DFT results

[In(C6H4O2)2(H2O)2]⁻ anion in water, octahedral, singlet, ligand bound by 4 phenolic O; ligand, in any protonation state: catecholate by ωB97M-V/SMD//B3LYP-D4 with no outer waters → intrinsic atomic orbital charge on In 1.53 e, mean intrinsic atomic orbital charge per catecholate ligand -1.40 e, mean intrinsic atomic orbital charge per water ligand 0.14 e, intrinsic atomic orbital charge on the most positive H 0.430 e
wurtzite AlN [P63mc], B on Al's site next to a vacancy of Al, in the lowest form on its migration path by HSE06 hybrid DFT (remark: a rival form or path lies close; not checked against measurements) → relaxation volume (charge -3, Fermi level at the valence band top) -2.9 Å³, relaxation volume (charge -3, Fermi level at the conduction band bottom) -23.9 Å³